Simulation summary

Compound  Space group  Case  Method  Result
RhSrBaH5  P4/nmm, #129  -  r2SCAN meta-GGA  ΔEf -0.65 eV/atom
MoWBe2O8  P3221, #154  -  r2SCAN+U  ΔEf -2.36 eV/atom
Zr2Ni  Fddd  -  DFT (PBE)  net spin moment 0.00 Bohr magnetons per atom
AlNiFeTi  P4/nmm, #129  -  r2SCAN meta-GGA  ΔEf -0.52 eV/atom
La3SiCl3  Pm-3m  no spin  r2SCAN meta-GGA  bulk modulus B 53 GPa
NbSn2ScO6  Pc, #7  -  HSE06 hybrid DFT  calculated lowest direct bandgap 3.29 eV
PdMnAs  Pnma, #62  -  r2SCAN meta-GGA  crystallographic density Dx 8.16 g/cc; formation energy with respect to competing phases 30 meV per atom; cohesion energy 3.83 eV/atom; density of states at the Fermi level 0.25 per eV per atom
TiLi2N2  P-4m2, #115  -  HSE06 hybrid DFT  ΔEf -1.00 eV/atom